## InGaZnO4 (space group R3m), Ir substituting for Ga, 1 in 4
DSH results
calculated gap between filled and empty levels: 2.764 eV
net spin moment of the cell: 2 μB

## GaAlNP (space group Pmn2₁)
sX-LDA results
calculated gap between filled and empty levels: 0.000 eV